DFT results

formula  symmetry  system  functional  conduction-band effective mass [mₑ]
Na2In2GeS6  Cc  +2.25% uniaxial strain along [100]  DFT-PBE  0.29